Calculated properties

[r²SCAN] Cu diffusing along the Σ11 (113)[1-10] STGB of fcc Rh (remark: this method missed its lab check): Cu_Rh–V_Rh pair migration barrier along [1-10] = 0.89 eV, Cu_Rh–V_Rh pair migration barrier along [33-2] = 1.56 eV, Em(Cu_i) along [1-10], interstitial or interstitialcy = 1.80 eV, Em(Cu_i) along [33-2], interstitial or interstitialcy = 1.80 eV